## SnCe3La3Mg (P-4m2, no. 115)
PBEsol+SOC results
remark: doubtful: the cell and its end members may not have kept one structure
alloy formation enthalpy from the P4/mmm parent compounds MgLa6Sn and MgCe6Sn: 46.78 meV/atom